wurtzite AlN doped with Zr (6.25% of cation sites), charge-compensated by cation vacancies (2.08% of cation sites), (0001) monodomain film, in-plane biaxial strain +3%, a single quasi-random Al₄₄Zr₃N₄₈ configuration by r2SCAN+rVV10 (remark: not checked against measurements) → piezoelectric tensor element e33 2.76 C/m², piezoelectric tensor element e31 -0.47 C/m², piezoelectric tensor element e15 -0.09 C/m², e31,f -1.77 C/m²
polar orthorhombic (Pca21) ZrO2 with La on 3.12% of the cation sites and Cl on 1.56% of the anion sites, stress-free, one quasi-random Zr31LaO63Cl cell, single domain, axis 1 the long one and 3 along the polarization as counted from fluorite by GGA-PBEsol (remark: not checked against measurements) → piezoelectric tensor element e33 -1.56 C/m², piezoelectric tensor element e31 -1.71 C/m², piezoelectric tensor element e32 -1.80 C/m², piezoelectric tensor element e15 -0.29 C/m², piezoelectric tensor element e24 0.71 C/m²
wz-ZnO with a cation-site Mg concentration of 50%, (0001) monodomain film, in-plane biaxial strain +1%, a single quasi-random Zn₂₄Mg₂₄O₄₈ configuration by r2SCAN+rVV10 (remark: not checked against measurements) → piezoelectric tensor element e33 1.77 C/m², piezoelectric tensor element e31 -0.64 C/m², piezoelectric tensor element e15 -0.41 C/m², e31,f -1.84 C/m²
wurtzite GaN with Zn on 8.33% of the cation sites and Hf on 8.33% of the cation sites, (0001) film at 0% biaxial strain, one quasi-random Ga40Zn4Hf4N48 cell, single domain by LDA (remark: not checked against measurements) → piezoelectric tensor element e33 1.23 C/m², piezoelectric tensor element e31 -0.53 C/m², piezoelectric tensor element e15 -0.30 C/m², e31,f -0.94 C/m²
polar orthorhombic (Pca21) HfO2 with Yb on 6.25% of the cation sites and compensating vacancies on 1.56% of the O sites, stress-free, one quasi-random Hf30Yb2O63 cell, single domain, axis 1 the long one and 3 along the polarization as counted from fluorite by r2SCAN+rVV10 (remark: not checked against measurements) → piezoelectric tensor element e33 -1.30 C/m², piezoelectric tensor element e31 -1.32 C/m², piezoelectric tensor element e32 -1.36 C/m², piezoelectric tensor element e15 -0.18 C/m², piezoelectric tensor element e24 0.61 C/m²
wurtzite AlN with B on 16.7% of the cation sites, with the dopants confined to every second basal plane, stress-free, Al40B8N48 cell, single domain by GGA-PBEsol (remark: not checked against measurements) → piezoelectric tensor element e33 1.64 C/m², piezoelectric tensor element e31 -0.47 C/m², piezoelectric tensor element e15 -0.28 C/m², e31,f -0.96 C/m²
wurtzite Al0.67Sc0.33N with Si on 2.08% of the cation sites and C on 2.08% of the anion sites, stress-free, one quasi-random Al31Sc16SiCN47 cell, single domain by LDA (remark: not checked against measurements) → piezoelectric tensor element e33 2.89 C/m², piezoelectric tensor element e31 -0.85 C/m², piezoelectric tensor element e15 -0.25 C/m², e31,f -3.01 C/m²
wz-GaN with a cation-site Gd concentration of 8.33%, no applied stress, one SQS realization with cell contents Ga₄₄Gd₄N₄₈, uniformly poled (one domain) by r²SCAN (remark: not checked against measurements) → piezoelectric tensor element e33 0.98 C/m², piezoelectric tensor element e31 -0.46 C/m², piezoelectric tensor element e15 -0.29 C/m², e31,f -0.77 C/m²
wz-ZnO with a cation-site Ca concentration of 8.33%, (0001) monodomain film, in-plane biaxial strain +1%, a single quasi-random Zn₄₄Ca₄O₄₈ configuration by r2SCAN+rVV10 (remark: not checked against measurements) → piezoelectric tensor element e33 1.69 C/m², piezoelectric tensor element e31 -0.60 C/m², piezoelectric tensor element e15 -0.45 C/m², e31,f -1.71 C/m²
Ti-doped polar orthorhombic HfO₂ (Pca2₁) with Ti on 9.38% of cation sites, σ = 0, Hf₂₉Ti₃O₆₄ SQS (one configuration), monodomain, direction 1 = longest axis, direction 3 = +P defined from the fluorite structure by GGA-PBEsol (remark: not checked against measurements) → piezoelectric tensor element e33 -1.99 C/m², piezoelectric tensor element e31 -3.13 C/m², piezoelectric tensor element e32 -2.20 C/m², piezoelectric tensor element e15 -0.53 C/m², piezoelectric tensor element e24 0.64 C/m²
Sn-doped polar orthorhombic HfO₂ (Pca2₁) with Sn on 3.12% of cation sites, σ = 0, Hf₃₁SnO₆₄ SQS (one configuration), monodomain, direction 1 = longest axis, direction 3 = +P defined from the fluorite structure by r²SCAN (remark: not checked against measurements) → piezoelectric tensor element e33 -1.42 C/m², piezoelectric tensor element e31 -2.11 C/m², piezoelectric tensor element e32 -1.54 C/m², piezoelectric tensor element e15 -0.35 C/m², piezoelectric tensor element e24 0.58 C/m²
polar orthorhombic (Pca21) Hf0.5Zr0.5O2 with Ce on 6.25% of the cation sites, (001) film at -3% biaxial strain, one quasi-random Hf15Zr15Ce2O64 cell, single domain, axis 1 the long one and 3 along the polarization as counted from fluorite by GGA-PBEsol (remark: not checked against measurements; functionals disagree widely) → piezoelectric tensor element e33 -0.58 C/m²
Sc-doped polar orthorhombic (Pca2_1) HfO₂ with Sc on 6.25% of cation sites, compensating vacancies on 1.56% and uncompensated vacancies on 3.12% of the O sites, σ = 0, Hf₃₀Sc₂O₆₁ SQS (one configuration), monodomain, direction 1 = longest axis, direction 3 = +P defined from the fluorite structure by LDA (remark: not checked against measurements) → piezoelectric tensor element e33 -1.62 C/m², piezoelectric tensor element e31 -1.06 C/m², piezoelectric tensor element e32 -1.27 C/m², piezoelectric tensor element e15 -0.13 C/m², piezoelectric tensor element e24 0.66 C/m²
AlN (wurtzite), Sr content 25% and Hf content 25% of cation sites, no applied stress, one SQS realization with cell contents Al₂₄Sr₁₂Hf₁₂N₄₈, uniformly poled (one domain) by GGA-PBEsol (remark: not checked against measurements) → piezoelectric tensor element e33 1.72 C/m², piezoelectric tensor element e31 -0.41 C/m², piezoelectric tensor element e15 -0.32 C/m², e31,f -1.65 C/m²
polar orthorhombic (Pca21) ZrO2 with Ba on 6.25% of the cation sites and W on 6.25% of the cation sites, stress-free, one quasi-random Zr28Ba2W2O64 cell, single domain, axis 1 the long one and 3 along the polarization as counted from fluorite by LDA (remark: not checked against measurements; functionals disagree widely) → piezoelectric tensor element e33 -2.45 C/m²
polar Pca2₁ Hf₀.₅Zr₀.₅O₂ containing Sc on 6.25% of cation sites together with compensating O-site vacancies on 1.56% of O sites, (001) layer strained biaxially by -3%, random alloy modelled by a single Hf₁₅Zr₁₅Sc₂O₆₃ SQS, no domain walls, long axis as 1 and polarization direction as 3, fluorite taken as the nonpolar reference by r2SCAN+rVV10 (remark: not checked against measurements; functionals disagree widely) → piezoelectric tensor element e33 -0.34 C/m²